[r2SCAN] Ni3PdCa2As4 in P-4m2, no. 115, substitutional gold on the palladium site (AuPd), 1 in 4: a = 4.189 Å, c-axis lattice parameter = 9.663 Å, average bond length at the dopant site (4 nearest neighbors) = 2.565 Å, per-atom volume change ΔV/V0 = 0.722 %
[PBEsol] Cu4Ni2Pt in R3m, no. 160, substitutional cobalt on the copper site (CoCu) (next to 6 Cu, 3 Ni and 3 Pt), 6.25% Co: a = 2.580 Å, c-axis lattice parameter = 42.88 Å, average bond length at the dopant site (12 nearest neighbors) = 2.559 Å, per-atom volume change ΔV/V0 = -0.083 %
[HSE06] ScCsS2 in P6_3/mmc, no. 194, substitutional lutetium on the scandium site (LuSc), 1 in 8: a = 3.896 Å, c-axis lattice parameter = 15.86 Å, average bond length at the dopant site (6 nearest neighbors) = 2.697 Å, per-atom volume change ΔV/V0 = 1.042 %
[r2SCAN] Al3Cu2Ni2 in R3m, no. 160: a = 2.693 Å, c-axis lattice parameter = 42.30 Å, mass per unit volume = 6.101 g/cm3, avg. NN distance rNN = 2.474 Å, shortest interatomic distance = 2.407 Å
[r2SCAN] Sc2YO4 in Cmcm, no. 63, substitutional phosphorus on the oxygen site (PO) (next to 2 Sc and 2 Y), 1 in 24: a = 3.124 Å, unit-cell parameter b = 10.33 Å, c-axis lattice parameter = 10.61 Å, average bond length at the dopant site (4 nearest neighbors) = 2.487 Å, per-atom volume change ΔV/V0 = 3.192 %
[r2SCAN] Ni3Mn2Si in P6_3/mmc, no. 194, substitutional tin on the silicon site (SnSi), 1 in 6: a = 4.800 Å, c-axis lattice parameter = 7.400 Å, average bond length at the dopant site (6 nearest neighbors) = 2.478 Å, per-atom volume change ΔV/V0 = 2.513 %
[r2SCAN] Ti3Zr2Hf2N7 in R3m, no. 160, substitutional oxygen on the nitrogen site (ON) (site 2 of 7), 14.3% O: a = 3.124 Å, c-axis lattice parameter = 54.01 Å, average bond length at the dopant site (6 nearest neighbors) = 2.276 Å, per-atom volume change ΔV/V0 = 0.135 %
[r2SCAN] NiPtTi2Si2 in R3m, no. 160, substitutional tantalum on the titanium site (TaTi) (10-fold site), 1 in 8: a = 4.041 Å, c-axis lattice parameter = 19.90 Å, average bond length at the dopant site (10 nearest neighbors) = 2.692 Å, per-atom volume change ΔV/V0 = 0.555 %
[r2SCAN] Ga3PtBa in I4mm, no. 107: a = 4.512 Å, c-axis lattice parameter = 10.71 Å
[HSE06] CdHg3Zn2S6 in P3m1: a = 4.058 Å, c-axis lattice parameter = 20.04 Å
[r²SCAN+rVV10] GST-124 in R3m, no. 160, substitutional beryllium on the antimony site (BeSb) (site 1 of 2), 1 in 8: a = 4.183 Å, c-axis lattice parameter = 43.01 Å, average bond length at the dopant site (6 nearest neighbors) = 3.034 Å, per-atom volume change ΔV/V0 = -1.838 %
[r2SCAN] NbTaP2 in C2, no. 5: a = 4.710 Å, unit-cell parameter b = 11.43 Å, c-axis lattice parameter = 7.445 Å, cell angle beta (conventional cell) = 108.4 deg
[r2SCAN] In4N2PAs in P3m1: a = 3.875 Å, c-axis lattice parameter = 12.82 Å
[PBEsol] Cu2NiPt in I-4m2, no. 119, substitutional cobalt on the copper site (CoCu) (site 1 of 2), 10% Co: a = 3.659 Å, c-axis lattice parameter = 7.210 Å, average bond length at the dopant site (12 nearest neighbors) = 2.565 Å, per-atom volume change ΔV/V0 = -0.248 %
[r2SCAN] AlGaFe6 in P4/mmm, no. 123, substitutional lead on the aluminum site (PbAl), 1 in 4: a = 3.672 Å, c-axis lattice parameter = 7.362 Å, average bond length at the dopant site (12 nearest neighbors) = 2.680 Å, per-atom volume change ΔV/V0 = 2.733 %
[r2SCAN] Al3Co3Ti2 in P4mm, no. 99, substitutional silicon on the aluminum site (SiAl) (12-fold site), 1 in 12: a = 3.760 Å, c-axis lattice parameter = 7.378 Å, average bond length at the dopant site (12 nearest neighbors) = 2.723 Å, per-atom volume change ΔV/V0 = -0.678 %